Formula; Functional; Remark; Common logarithm of the rate constant of the back reaction in s⁻¹ per site, at 300 °C and unit coverages
the reaction Mo((CH3)3CN)Cl* → Mo((CH3)3CN)* + Cl* on Mo(110); harmonic transition-state theory on rev-vdW-DF2; "this method missed its lab check on barriers; a bond is so stretched that an adsorbate may be little more than its pieces; a ligand is bound by another atom than usual"; 7.7